Simulation summary

r2SCAN gives ordered CaGdTiTa₀.₇₅Nb₀.₂₅O₇ (No. 10) a density of 6.29 g/cm³, an energy above competing phases of 10 meV/atom and a cohesive energy of 6.94 eV/atom.